Simulation summary

Ga2O3 (gallium oxide) (Cc) | DFT-PBEsol | energy of formation: -1.91 eV per atom [measured: Ga2O3 (β, C2/m): formation enthalpy -260.3 kcal/mol (298 K)]
potassium thallium oxide KTlO (Pnma) | DFT-r2SCAN | change of the mean refractive index with pressure: 26.22 10⁻³ per GPa | largest stress-optic coefficient: 22.94 per TPa | largest acousto-optic figure of merit for longitudinal sound: 61.34 10⁻¹⁵ s³/kg | largest Brillouin figure n⁷p²/ρv: 361 10⁻⁹ m² s/kg
Sn3Pt4As2Se3 (R3) | DFT-HSE06 | theoretical least direct gap: 1.16 eV
LaScO3 (lanthanum scandate) (R3c) | DFT-r2SCAN | theoretical Kane energy of the transition across the least direct gap: 0.21 eV
USc2O5F2 (Cmmm) | DFT-r2SCAN (remark: without LO-TO splitting) | top optical phonon: 769 cm⁻¹
NdLi5B16O28 (P1), compare: mixture | RPBE (remark: 4f levels left out) | band gap in RPBE: 4.74 eV
cesium niobium telluride CsNb2Te4 (Pmm2) | vdW-DF3-opt2 | density: 5.94 g/cm³ | energy above competing phases: 23 meV/atom | states at Fermi level: 0.57 per eV per atom
SrIn2O4 (strontium indate) (Fd-3m) | DFT-HSE06 (remark: without LO-TO splitting) | top optical phonon: 606 cm⁻¹